| crystal | symmetry | case | method | remark | result |
|---|---|---|---|---|---|
| Sn3Pt2 | P6_3/mmc | - | WC | - | D(E) averaged from about 0.4 eV below to about 0.4 eV above E_F 0.337 states/eV per atom |
| Zn4Ca3SrO8 | Pm | - | r2SCAN | - | theoretical density 4.974 g/cm3; average nearest-neighbour interatomic distance 2.082 Å; unit-cell edge length a 5.673 Å; b lattice parameter 3.231 Å; lattice constant c 10.88 Å; angle between the a and c axes of the conventional cell 90.49 deg |
| Pd3IrNb4Si4 | Pm | Ta-for-Nb substitution (TaNb) (site 3 of 4), 1 in every 8 substituted | r2SCAN | - | D(E) averaged from about 0.4 eV below to about 0.4 eV above E_F 0.488 states/eV per atom |
| PdPt2Ni2Ru | I-4m2 | - | PET-OMat-S (machine-learned potential) | - | ΔE_f -0.01 eV per atom |
| InPtRh2 | I4/mmm | Ag-for-In substitution (AgIn), 1 in every 8 substituted | PBEsol | - | substitution energy E_sub 1.61 eV |
| La2Pd2In | P4/mbm | (100) surface, 11.7 Å film | r2SCAN | - | workfunction 2.77 eV |
| PtY2Si | Amm2 | - | rev-vdW-DF2 | doubtful: it includes the strain energy of another functional's geometry | ΔE_f -1.07 eV per atom |
| stannite-type CZTSe | - | Pt-for-Sn substitution (PtSn), 1 in every 4 substituted | MACE-MPA-0 (machine-learned potential) | - | substitution energy E_sub 1.41 eV |
| Zr2Si | I4/mcm | Pb substituting for Si, 1 in 8 | vdW-DF3-opt2 | - | D(E) averaged from about 0.4 eV below to about 0.4 eV above E_F 0.626 states/eV per atom |
| ZrHf3Pb2Ba2O12 | P-4m2 | - | SevenNet-l3i5 (machine-learned potential) | doubtful: the cell and its end members may not have kept one structure | BaPbHf2O6–BaPbZr2O6 mixing energy (Fm-3m endmembers as reference) -0.303 meV atom⁻¹ |
| FeCo3Ga2 | P4/mmm | - | PBEsol | - | elastic stiffness coefficient c13 171.7 GPa; elastic stiffness coefficient c33 264.1 GPa; elastic stiffness coefficient c44 129.5 GPa; highest spin moment of any atom 2.815 μB; Poisson's ratio from the Hill-averaged bulk and shear moduli 0.317; aggregate compressional wave velocity V_P 5.917 km/s |
| BaSr2Sc2O6 | I4/mmm | - | SevenNet-l3i5 (machine-learned potential) | without LO-TO splitting | ω_max(Γ) 673 cm-1 |
| Al6Ni4CoIr | I4mm | neutral Co-on-Ni antisite defect (CoNi) (site 1 of 4), supercell size: 24 atoms | PBEsol | - | D(E) averaged from about 0.4 eV below to about 0.4 eV above E_F 0.500 states/eV per atom; spin polarisation near the Fermi level 0.29 %; total spin moment m_s of the cell 0.206 μB; highest spin moment of any atom 0.106 μB |
| Al4TaSc | F-43m | neutral vacant Sc site (VSc), supercell size: 24 atoms | PBEsol | - | D(E) averaged from about 0.4 eV below to about 0.4 eV above E_F 0.434 states/eV per atom |
| Y2IrAuC | P4/mmm | Ni substituting for Au, 25% Ni | r2SCAN | - | unit-cell edge length a 4.991 Å; lattice constant c 3.823 Å; ⟨d⟩ from the doped site to its 22 NNs 3.572 Å; change in average atomic volume -1.007 % |
| NaSrPb3B3N6 | R-3m | - | mTASK | - | hole effective mass (harmonic mean over directions) 0.431 m_e |
| Cu3Ag4 | C2/m | (001)-oriented surface, 15.1-Å-thick slab | SevenNet-0 (machine-learned potential) | - | surface energy σ 0.76 J m⁻² |
| caesium hexafluorobromate | R-3 | - | HSE06 | doubtful | hole effective mass (harmonic mean over directions) 4.109 m_e |
| wurtz-stannite CdCu2SiS4 | - | Na-for-Cd substitution (NaCd), 1 in every 4 substituted | PBEsol | doubtful | total spin moment m_s of the cell 0.127 μB; highest spin moment of any atom 0.009 μB |
| CdCoMnSi | P4mm | - | MACE-MPA-0 (machine-learned potential) | - | lowest zone-centre optic mode frequency (negative when imaginary) 99.77 cm-1 |
| ZnCd2MgSe4 | P3m1 | (11-20)-oriented surface, 8.4-Å-thick slab | HSE06 | - | valence band maximum below the vacuum level 6.53 eV |
| Ti3MoRh | Cmcm | (001) surface, 8.8 Å film | TM | - | D(E) averaged from about 0.2 eV below to about 0.2 eV above E_F 0.924 states/eV per atom |
| RuWTi2 | P4/mmm | - | MS0 | - | D(E) averaged from about 0.2 eV below to about 0.2 eV above E_F 0.758 states/eV per atom; ⟨v_F⟩ 5.105 10⁵ m/s |
| In2Au5 | C2/c | (100)-oriented surface, 13.1-Å-thick slab | r2SCAN | doubtful: it includes the strain energy of another functional's geometry | surface energy σ 0.76 J m⁻² |